DFT results

| formula | symmetry | theory | calculated minimum direct band gap [eV] |
|---|---|---|---|
| SrPtO$_{3}$ | Imma, no. 74 | PBEsol+SOC | 0.257 |